Calculated properties

Task: estimate the r²SCAN molecular dynamics result for a PKA on the Sb sublattice of GaSb (F-43m, #216) (primary knock-on atom with 4 bonds to Ga, given 11.9 eV of kinetic energy along [0.32 -0.48 1], 26° from head-on with a bonded neighbor, aimed 1.2 Å wide of the Ga atom 2.4 Å ahead, one 144-atom simulation at 0 K).
Answer: displacement of the primary knock-on atom from its lattice site at 78.66 fs 1.91 Å, displacement of the primary knock-on atom from its lattice site at 116.44 fs 2.27 Å, displacement of the primary knock-on atom from its lattice site at 171.16 fs 2.49 Å, displacement of the primary knock-on atom from its lattice site at 261.16 fs 2.29 Å, displacement of the primary knock-on atom from its lattice site at 388.66 fs 1.97 Å and displacement of the primary knock-on atom from its lattice site at 576.16 fs 1.35 Å

Q: What does r²SCAN molecular dynamics give for a recoiling O atom in InGaZnO4 (layered, Ga/Zn-ordered structure, axes b < a < c, bonded to 2 Ga and 2 Zn, 182-atom cell at 0 K, kicked along [-0.03 -1 -0.16], 44° from pointing at a bonded neighbour, on a line that passes 0.7 Å from the Ga atom 3.9 Å ahead, one trajectory after a recoil of 17.2 eV) (remark: may be off, as a trajectory didn't conserve energy well)?
A: The displacement of the primary knock-on atom from its lattice site at 3.12 fs is 0.44 Å, the displacement of the primary knock-on atom from its lattice site at 3.91 fs is 0.55 Å, the displacement of the primary knock-on atom from its lattice site at 5.5 fs is 0.76 Å, the displacement of the primary knock-on atom from its lattice site at 8.9 fs is 1.15 Å, the displacement of the primary knock-on atom from its lattice site at 12.78 fs is 1.54 Å and the displacement of the primary knock-on atom from its lattice site at 19.33 fs is 2.09 Å.

Task: estimate the r²SCAN molecular dynamics result for a PKA on the Al sublattice of AlF3 (α-AlF3, CN = 6 (F), 176 atoms, 0 K, knock-on along the Miller–Bravais direction [1 -0.81 -0.19 0.09], 38° from the closest bond, miss distance 1.0 Å to the F atom 3.4 Å in front, one MD run with 42.8 eV PKA energy).
Answer: displacement of the primary knock-on atom from its lattice site at 404.63 fs 0.17 Å

Task: estimate the r²SCAN molecular dynamics result for a recoiling Si atom in SiGe (F-43m) (bonded to 4 Ge, 144-atom cell at 0 K, kicked along [-1 0.15 0.55], 46° from pointing at a bonded neighbour, on a line that passes 1.1 Å from the Ge atom 4.5 Å ahead, one trajectory after a recoil of 29.7 eV).
Answer: displacement of the primary knock-on atom from its lattice site at 37.41 fs 3.34 Å, displacement of the primary knock-on atom from its lattice site at 56.52 fs 3.35 Å, displacement of the primary knock-on atom from its lattice site at 82.46 fs 3.16 Å, displacement of the primary knock-on atom from its lattice site at 125.42 fs 2.48 Å, displacement of the primary knock-on atom from its lattice site at 185.04 fs 2.33 Å and displacement of the primary knock-on atom from its lattice site at 279.22 fs 2.03 Å

Q: What does r²SCAN molecular dynamics give for a PKA on the B sublattice of BN (hexagonal BN structure, bonded to 3 N, 192-atom cell at 0 K, at r2SCAN+rVV10's lattice, kicked about 3° off [10-10], 59° from pointing at a bonded neighbour, on a line that passes 0.1 Å from the N atom 2.9 Å ahead, one trajectory after a recoil of 67.5 eV)?
A: The displacement of the primary knock-on atom from its lattice site at 23.33 fs is 1.96 Å, the displacement of the primary knock-on atom from its lattice site at 35.21 fs is 1.40 Å, the displacement of the primary knock-on atom from its lattice site at 50.65 fs is 0.19 Å, the displacement of the primary knock-on atom from its lattice site at 77.15 fs is 0.23 Å, the displacement of the primary knock-on atom from its lattice site at 115.13 fs is 0.41 Å and the displacement of the primary knock-on atom from its lattice site at 171.07 fs is 0.30 Å.